compound & case & theory & remark & solution energy at the lowest site (from the free gas, negative if bound, median over 5 cells) [eV] \\
\hline
densified amorphous SiO2 & one N2 molecule & PBE0-D3(BJ) on r2SCAN+rVV10 geometries & not checked against measurements; the glass is a bond-switching model & 0.06 \\